| Formula | System | Method | Remark | log10 θ$_{eq}$ of the intact molecule at 250 °C, neglecting reactions |
|---|---|---|---|---|
| clean (110) facet of W | (cyclopentadienyl)tris(dimethylamido)hafnium adsorbed on a full inhibitor layer of (dimethylamino)dimethyl(octyl)silane (bound by SiMe2(nOct)(NMe2) → SiC11H26N* + CH3*; 1.3 per nm²), in-plane cell area 1.48 nm², pressure of the gas 10 Pa | transition-state theory on r²SCAN+rVV10 | not checked against measurements; with estimated vibrations | -6.9 |